DFT results

1. spinel MgGa₂O₄ (space group Fd3̄m), holes: HSE06 with spin–orbit coupling largest ratio of power factor to scattering time at 300 K 47 ×10¹⁰ W/(m K² s), largest ratio of power factor to scattering time at 600 K 61 ×10¹⁰ W/(m K² s), largest ratio of power factor to scattering time at 900 K 64 ×10¹⁰ W/(m K² s)
2. Ba2 Se4 Sn1 Sr1 (space group P2/m): HSE06 high-frequency dielectric constant 6.28, index of refraction 2.51, birefringence 0.094, reflectivity below the band gap 0.185, electronic polarizability volume 39.4 Å³ per formula unit
3. Ni1 O8 Re2 (space group C2/m): r2SCAN+U+rVV10 pressure derivative of the highest mode frequency -7.8 cm-1/GPa, γ_i of the highest-frequency mode -0.07, minimum of −∂ln ω_i/∂ln V over modes with ω_i ≥ 50 cm-1 -0.4, K_0 9.8 GPa
4. Cd1 S1 Se1 Zn1 (space group P3m1), holes: HSE06 with spin–orbit coupling largest ratio of power factor to scattering time at 300 K 4.3 ×10¹⁰ W/(m K² s), largest ratio of power factor to scattering time at 600 K 16 ×10¹⁰ W/(m K² s), largest ratio of power factor to scattering time at 900 K 31 ×10¹⁰ W/(m K² s)
5. Li7 N4 V1 (space group P4₂/nmc): r²SCAN fixed-lattice dE_CBM/dT at 300 K -0.14 meV/K, zero-point shift ΔE_CBM excluding lattice expansion -199 meV, conduction band edge shift at 300 K (fixed lattice) -217 meV
6. O3 Pb1 Zr1 (space group R3̄c), n-type carriers: r2SCAN with spin–orbit coupling Seebeck coefficient at 900 K and a carrier concentration of 1e+18 cm⁻³ -681 μV K⁻¹, Seebeck coefficient at 900 K and a carrier concentration of 1e+19 cm⁻³ -483 μV K⁻¹, Seebeck coefficient at 900 K and a carrier concentration of 1e+20 cm⁻³ -291 μV K⁻¹, Seebeck coefficient at 900 K and a carrier concentration of 1e+21 cm⁻³ -131 μV K⁻¹
7. CaSnSiO5 (space group C2/c), electrons: HSE06 with spin–orbit coupling largest ratio of power factor to scattering time at 300 K 2.7 ×10¹⁰ W/(m K² s), largest ratio of power factor to scattering time at 600 K 7.5 ×10¹⁰ W/(m K² s), largest ratio of power factor to scattering time at 900 K 13 ×10¹⁰ W/(m K² s)
8. B6 Ba3 Ge2 O16 (space group P1̄), n-type carriers: HSE06 with spin–orbit coupling Seebeck coefficient at 300 K and a carrier concentration of 1e+18 cm⁻³ -430 μV K⁻¹, Seebeck coefficient at 300 K and a carrier concentration of 1e+19 cm⁻³ -237 μV K⁻¹, Seebeck coefficient at 300 K and a carrier concentration of 1e+20 cm⁻³ -83 μV K⁻¹, Seebeck coefficient at 300 K and a carrier concentration of 1e+21 cm⁻³ -16 μV K⁻¹